With G0W0@ωB97X-D3(BJ)//ωB97X-D3(BJ), we obtain for gaseous Cu(OH)(dmap) (name: (1-dimethylamino-2-propoxo)(hydroxo)copper) (remark: not checked against measurements) a binding energy of occupied level 43, counted from the highest, with levels of like energy grouped of 22.9 eV, a binding energy of occupied level 44, counted from the highest, with levels of like energy grouped of 23.9 eV, a binding energy of occupied level 45, counted from the highest, with levels of like energy grouped of 24.3 eV, a binding energy of occupied level 46, counted from the highest, with levels of like energy grouped of 28.7 eV, a binding energy of occupied level 47, counted from the highest, with levels of like energy grouped of 29.0 eV and a binding energy of occupied level 48, counted from the highest, with levels of like energy grouped of 29.9 eV.